{"formula": "hydroxylated monoclinic HfO2(-111), with 2.3 terminal OH and 2.3 bridging OH per nm²", "case": "O atom (bonded to C) of intact adsorbed Co(CO)3(NO), coverage 0.76 per nm²", "xc": "PBEsol ΔSCF on r2SCAN+rVV10 geometries", "remark": "its lab check passed, but had no case like this; a bond of the surface opens", "O 1s core ionization energy (relative to the vacuum level of the surface with no adsorbate, calibrated using one experimental peak) [eV]": 538.27, "O 1s BE shift from the substrate signal [eV]": 2.92}
{"formula": "(0001)-oriented α-Al2O3 with its surface hydroxylated to 15.3 bridging OH per nm²", "case": "surface O atom (bonded to H and Al, and to Ta of the adsorbate; donating 2 H bonds to O; 0.3 Å above the adsorbate-free surface's top heavy atom) beside intact adsorbed Ta(OEt)5, coverage 0.73 per nm²", "xc": "r2SCAN ΔSCF on r2SCAN+rVV10 geometries", "remark": "its lab check passed, but had no case like this", "O 1s core ionization energy (relative to the vacuum level of the surface with no adsorbate, calibrated using one experimental peak) [eV]": 536.08, "O 1s BE shift from the substrate signal [eV]": 1.83, "initial-state component of the O 1s binding energy shift with respect to the substrate line [eV]": 1.74, "final-state contribution to the O 1s core-level shift relative to the substrate peak [eV]": 0.09}
{"formula": "OH-terminated α-cristobalite SiO2(101) bearing 4.9 single Si–OH groups per square nanometer", "case": "O atom (in a molecule with no bond to the surface; bonded to C and Si; accepting an H bond from O; one of 3 alike) of intact adsorbed SiMe(OMe)3, coverage 0.61 per nm²", "xc": "r2SCAN ΔSCF on r2SCAN+rVV10 geometries", "remark": "its lab check passed, but had no case like this", "O 1s core ionization energy (relative to the vacuum level of the surface with no adsorbate, calibrated using one experimental peak) [eV]": 538.65, "O 1s BE shift from the substrate signal [eV]": 0.68, "initial-state component of the O 1s binding energy shift with respect to the substrate line [eV]": 0.61, "final-state contribution to the O 1s core-level shift relative to the substrate peak [eV]": 0.07}
{"formula": "clean hexagonal La2O3(0001)", "case": "surface O atom (bonded to 4 La; 1.1 Å below the adsorbate-free surface's top heavy atom) beside reacted EtSH (split into C2H5S (on La) and H (on O)), coverage 0.83 per nm²", "xc": "PBEsol ΔSCF on r2SCAN+rVV10 geometries", "remark": "its lab check passed, but had no case like this; other products may be lower; a little less sure, as it converged slowly", "O 1s core ionization energy (relative to the vacuum level of the surface with no adsorbate, calibrated using one experimental peak) [eV]": 533.17}
{"formula": "bare θ-TaN(0001), ending in Ta", "case": "O atom (bonded to 3 Ta of the surface; one of 2 alike) of reacted MoO2Cl2 (split into ClMo (on Ta), 2 × O (on Ta) and Cl (on Ta)), coverage 1.12 per nm²", "xc": "RPBE ΔSCF on r2SCAN+rVV10 geometries", "remark": "its lab check passed, but had no case like this; the surface is metastable, as it has a lower form; other products may be lower", "O 1s core-level binding energy relative to E_F (calibrated against one experimental peak) [eV]": 530.47}
{"formula": "bare GaAs(110)", "case": "O atom (bonded to Ga and As of the surface; accepting an H bond from O) of reacted H2O2 (split into H2O (on Ga) and O (on As and Ga)), coverage 0.74 per nm²", "xc": "r2SCAN ΔSCF on r2SCAN+rVV10 geometries", "remark": "its lab check passed, but had no case like this; other products may be lower", "O 1s core ionization energy (relative to the vacuum level of the surface with no adsorbate, calibrated using one experimental peak) [eV]": 535.18}
{"formula": "hydroxylated (001) face of monoclinic-phase ZrO2 bearing 7.5 bridging OH groups per square nanometer", "case": "surface O atom (bonded to 2 Zr, and to Hf of the adsorbate; 0.2 Å below the adsorbate-free surface's top heavy atom; O-Zr 2.14 to 2.17 Å, O-adsorbate Hf 2.00 Å) beside the adsorbed product of the step O-H* + O-Hf(C5H5)(NMe2)2* → (O)2Hf(C5H5)(NMe2)* + HNMe2 (earlier: HfCp(NMe2)3 binds at O-H and loses NMe2 as HNMe2), coverage 0.93 per nm²", "xc": "HSE06 ΔSCF on r2SCAN+rVV10 geometries", "remark": "its lab check passed, but had no case like this; the product may have lower forms", "O 1s core ionization energy (relative to the vacuum level of the surface with no adsorbate, calibrated using one experimental peak) [eV]": 535.61, "O 1s BE shift from the substrate signal [eV]": 0.56}
{"formula": "GaN(10-10), with one F on each top Ga and one H on each top N", "case": "O atom (in Cl2MoO2; bonded to Mo, and to Ga of the surface) of reacted MoO2Cl2 (turned into Cl2FMoO2 (with F from the slab, on F and Ga)), coverage 1.01 per nm²", "xc": "HSE06 ΔSCF on r2SCAN+rVV10 geometries", "remark": "its lab check passed, but had no case like this; other products may be lower", "O 1s core ionization energy (relative to the vacuum level of the surface with no adsorbate, calibrated using one experimental peak) [eV]": 537.07}
{"formula": "hydroxylated cubic bixbyite In2O3(111) (3.4 bridging OH/nm²)", "case": "surface O atom (bonded to 2 H and In; donating 2 H bonds to O; 0.7 Å above the adsorbate-free surface's top heavy atom) beside reacted hexafluoroacetylacetone (enol) (split into C5HF6O2 (on In) and H (on O)), coverage 0.56 per nm²", "xc": "HSE06 ΔSCF on r2SCAN+rVV10 geometries", "remark": "its lab check passed, but had no case like this; other products may be lower", "O 1s core ionization energy (relative to the vacuum level of the surface with no adsorbate, calibrated using one experimental peak) [eV]": 538.16, "O 1s BE shift from the substrate signal [eV]": 4.33}
{"formula": "hydroxylated wurtzite ZnO(0001), with 5.6 bridging OH per nm²", "case": "surface O atom (bonded to H and Zn, and to Al of the adsorbate; donating an H bond to O; 0.7 Å above the adsorbate-free surface's top heavy atom) beside reacted AlMe3 (split into C2H6Al (on O) and CH3 (on Zn)), coverage 0.92 per nm²", "xc": "HSE06 ΔSCF on r2SCAN+rVV10 geometries", "remark": "its lab check passed, but had no case like this; the slab has an unscreened polarization field; the slab's own field lowers the top's lines by roughly 0.2 eV against the substrate's; other products may be lower", "O 1s core ionization energy (relative to the vacuum level of the surface with no adsorbate, calibrated using one experimental peak) [eV]": 534.41, "O 1s BE shift from the substrate signal [eV]": 1.30}